Calculations on the reaction O-H* + SiH3(NiPr2) → O-SiH3* + HNiPr2 (SiH3(NiPr2) = (diisopropylamino)silane) on amorphous SiO2 with 4.1 OH per nm² (1.45 nm² cell) with HSE06-D3(BJ)//r²SCAN+rVV10 (remark: r2SCAN+rVV10 missed its lab check on barriers; one patch of a glass that a learned potential made; the reference surface relaxed to a lower form; the slab has a lower form) yield an activation barrier from the adsorbed state of 0.21 eV and a transition-state energy relative to the separated reactants of -0.92 eV.

With RPBE//r²SCAN+rVV10, we obtain for the reaction BuPO3H2 → C4H10O3P* + H* (by C-H scission; BuPO3H2 = butylphosphonic acid) on clean ruthenium (0001) surface (slab cell with a surface area of 1.01 nm²) (remark: r2SCAN+rVV10 missed its lab check on barriers; crowded by its periodic images) an activation barrier from the adsorbed state of 1.14 eV and a transition-state energy relative to the separated reactants of 1.19 eV.

With RPBE//r²SCAN+rVV10, we obtain for the etch step (*Ge)(*GeH)(*Si)Si(OH) + H2O(g) → (*Ge)(*GeH)Si(OH)2 + *SiH (H2O breaking the Si-Si back bond) on dimer-reconstructed (100) face of Si₀.₅Ge₀.₅ with OH bound to each dimer's silicon atom and H to its germanium partner, alternating sides along the row (central Si, starting bonds to O/Si/Ge/Ge = 1.66/2.36/2.40/2.47 Å, dissociation of the 2.36 Å bond, 1.22 nm² per cell) (remark: r2SCAN+rVV10 missed its lab check on barriers; one random arrangement of the alloy) an activation energy from the adsorbed state of 1.77 eV, a transition-state energy relative to the separated reactants of 1.51 eV and a reverse barrier height of 1.56 eV.

With optB88-vdW//r²SCAN+rVV10, we obtain for the reaction O-H* + hexyne → O-(hexyne·H)* (hexyne = 3-hexyne) on TiN(111) ending in a complete oxygen layer at the would-be nitrogen sites, with every third O atom bonded to H (slab cell with a surface area of 0.93 nm²) (remark: r2SCAN+rVV10 missed its lab check on barriers; a higher saddle may lie on the way; its electronic state is in doubt) an activation barrier from the adsorbed state of 0.91 eV and a transition-state energy relative to the separated reactants of -0.07 eV.